r2SCAN+rVV10 predicts that the reaction N-AlMeCl* + H → N-AlCl* + CH4 (ligand's removal by a hydrogen atom; following N-H* + AlMe2Cl → N-AlMeCl* + CH4; the grafted Al is bonded to one N and one NH2 of the surface) on AlN(10-10), with one NH2 on each top Al and one H on each top N (0.93 nm² cell) (remark: not checked against measurements) has a reactant adsorption energy (negative if bound) of -0.13 eV, a reaction energy with reactants and products at infinite separation of -1.27 eV, a pre-desorption reaction energy E<sub>rxn</sub> (vs. separated reactants) of -1.44 eV and a desorption energy of the gaseous byproduct of 0.17 eV.
HSE06 gives Bi<sub>Y</sub> in cubic Y<sub>2</sub>O<sub>3</sub> (Ia-3) (Y site type: 6 × O at mean 2.28 Å, spin polarization 1 μB at q = -1 and 0 μB at q = -2, metastable minimum used for q = -1) (remark: one charge is never the lowest (negative U)) an offset ΔQ of the potential energy curve minima for charge states -1 and -2 of 4.29 amu^½ Å and a largest shift in atomic position between the relaxed -1 and -2 charge states of 0.27 Å.
r2SCAN on HSE06 geometries gives a Va<sub>P</sub>-N<sub>P</sub> pair in GaP (charge 0, spin 1/2, about C1 symmetry, nucleus: P with 4 Ga at 2.35 to 2.38 Å, 6.16 Å from the atom with the most spin) (remark: this charge is never the stable one) an atomic spin population (Voronoi partitioning) of 0.027 electrons.
ωB97M-V//ωB97X-D3(BJ) gives the reactant complex of the gas-phase abstraction Ru(EtCp)2 + F → Ru(cyclo[C(CHCH3)CHCHCHCH])(EtCp) + HF (in the doublet electronic state) (remark: not checked against measurements) a relative enthalpy ΔH at 298 K (isolated reactants taken as zero) of -169.9 kJ mol⁻¹.
transition-state theory on r2SCAN+rVV10 with PBEsol's prefactor predicts that a lone Cr ad-atom on Pd(111) (remark: this method missed its lab check on barriers; the slab's magnetism may be an artefact; only a scale, as the barrier is under 3 kT) has a surface-diffusion hop rate per path, lowest-barrier direction, 100 °C of 1.9e+11 s⁻¹, a surface-diffusion hop rate per path, lowest-barrier direction, 250 °C of 3.9e+11 s⁻¹ and a surface-diffusion hop rate per path, lowest-barrier direction, 400 °C of 5.7e+11 s⁻¹.
HSE06 gives interstitial Pt diffusion in CaF<sub>2</sub> (Fm-3m) (path: the lowest for long-range travel, charge 0) (remark: not checked against measurements) a migration energy barrier of 0.80 eV.
r2SCAN+rVV10 predicts that a Cl atom (bonded to Mo, and to Si of the surface; one of 4 alike) of intact adsorbed MoCl5 on adsorbate-free Si(100) with buckled Si-Si dimers in a p(2×2) arrangement (surface concentration Γ = 0.85 nm⁻²) (remark: may be in another magnetic state; at best metastable, as a reacted form is lower) has a d(Cl–Mo) of 2.47 Å, an adsorbate–substrate bond distance d(Cl–Si) of 2.25 Å and a height above the topmost non-hydrogen atom of the adsorbate-free surface of 1.6 Å.
r2SCAN+rVV10 gives the reaction O-AlMe(OiPr)* + O3 → O-Al(OiPr)(CH2-OOOH)* (oxidant's insertion; following O-H* + AlMe2(OiPr) → O-AlMe(OiPr)* + CH4; the grafted Al is bonded to one O and one OH of the surface) on hydroxylated (0001) surface of α-Al<sub>2</sub>O<sub>3</sub> with a bridging OH density of 15.3 nm⁻² (1.37 nm² supercell) (remark: other bonds change too) a ZPE(product) − ZPE(separated reactants) of 0.16 eV.